DFT results

N on O's site next to a vacancy of Zn in wurtzite ZnO [P63mc] (charge 0, spin 1/2, about C1 symmetry, nucleus: Zn with 3 O at 1.96 to 2.02 Å and 1 N at 1.99 Å, 1.99 Å from the atom with the most spin) was studied in DD-PBE0 on HSE06 geometries (remark: this charge is never the stable one; the sign means little, as η is near 1), where its ⁶⁷Zn quadrupolar coupling constant CQ equals -17.9 MHz.